## wurtzite AlN in P63mc, C on N's site next to Ti on Al's site, charge +1, spin 1/2, about C3v symmetry, nucleus: Al with 3 N at 1.87 to 1.89 Å and 1 C at 1.98 Å, 1.98 Å from the atom with the most spin, mean of 3 alike
HSE06 hybrid DFT results
remark: the isotropic part lacks core polarization
isotropic hyperfine parameter a for ²⁷Al: -20.2 MHz
²⁷Al dipolar hyperfine coupling b (A∥ = a_iso + 2b): 2.17 MHz

## α-Al2O3 in R-3c, Rh on Al's site, charge +2, spin 1, about C1 symmetry, nucleus: Al with 6 O at 1.81 to 2.03 Å, 2.88 Å from the atom with the most spin
r²SCAN on HSE06 geometries results
remark: the isotropic part lacks core polarization
isotropic hyperfine parameter a for ²⁷Al: 4.87 MHz
²⁷Al dipolar hyperfine coupling b (A∥ = a_iso + 2b): 1.10 MHz